thermal ALD of Ru on Ru(0001) from Ru(acac)2(CO)2, then AlH3(N(CH3)3), doses: 10 Pa for 2 s then 100 Pa for 10 s, with 5 s purges, acac: acetylacetonate by a mean-field microkinetic model on r2SCAN+rVV10//rev-vdW-DF2 (worse than guessing on published processes) (remark: this model missed its lab check; the model has no sink for the precursor's carbon, so any that stays limits growth; no growth of Ru, with solid C favoured; that may be false, as this functional puts deposition too far uphill) → net Ru growth per cycle (100 °C) 0.00 atoms/nm²